Computed values

According to DFT-PBEsol, FeNiPt<sub>8</sub> [P2/m] has an energy relative to the composition-weighted average of FePt<sub>4</sub> and NiPt<sub>4</sub> in their R-3m forms of -15.28 meV atom⁻¹, a Poisson's ratio from the Hill-averaged bulk and shear moduli of 0.356, a polycrystalline longitudinal sound velocity of 4.447 km s⁻¹, a transverse elastic wave velocity in the polycrystal of 2.104 km s⁻¹ and an elastic Debye temperature θ<sub>D</sub> of 290.0 K.